{"formula": "gallium aluminum antimonide GaAlSb2", "sg": "P-4m2, no. 115", "case": "Er at the Ga position, ordered alloy", "xc": "DD-RSH-CAM", "distance from the Er atom to its nearest neighbour, Sb (charge 0) [Å]": 2.92, "displacement of the Er atom from the lattice site (charge 0) [Å]": 0.06}